According to PET-OMat-S (machine-learned potential), Ba₂Rh₂Zn (R3̄m, rhombohedral) (remark: without LO-TO splitting) has a highest zone-center phonon frequency of 200 cm⁻¹.